First-principles data

Cleavage on the (210) plane of cubic molybdenum [Im-3m] (for a stepped cleave in a cell measuring 3.15 by 14.09 Å) was studied in RPBE on rescaled r2SCAN geometries (remark: not checked against measurements; may be of another magnetic state), where its relaxed work of separation (both faces together, for the lowest structure found in r2SCAN) equals 5.82 J/m².